Crystal; System; Method; Remark; Result
α-cristobalite SiO2(101) surface with 4.9 single silanol groups per nm²; gain peak (mostly the O-H stretch of hydrogen-bonded OH bonded to Si) in the infrared difference spectrum (after less before, reacting groups only, field normal to the surface, 20 cm-1 line width) of the step In-O-H* + HfCl4 → In-O-HfCl3* + HCl (earlier: InMe3 binds at O-H and loses Me as CH4, then H2O replaces the grafted group's Me with OH, releasing CH4 (twice)), 1.6 nm² cell; r2SCAN+rVV10; "such values missed their lab check in r2SCAN+rVV10; the product may have lower forms"; harmonic normal-mode frequency 3250 cm^-1
H-terminated Si(100)-(2×1) (one H per dimer atom); band of the bend of SiH bonded to three Si (12 modes per cell) at the reacting site before the step Si-H* + Ru(EtCp)(dmpd) → Si-Ru(EtCp)* + Hdmpd (dmpd = 2,4-dimethylpentadienyl), 1.2 nm² cell; r2SCAN+rVV10; -; "intensity-weighted harmonic frequency ΣI_iω_i/ΣI_i 622 cm^-1; vibrational wavenumber in the harmonic approximation with hydrogen exchanged for deuterium 457 cm^-1"